Mo (molybdenum) (No. 229), fully relaxed (110)[1-11] shear deformation
functional: r2SCAN
d_min(Mo–Mo) at peak stress (neighbor pairs of the unstrained lattice): 2.64 Å
longest Mo–Mo bond length at peak stress (bonds as defined in the unstrained crystal): 3.40 Å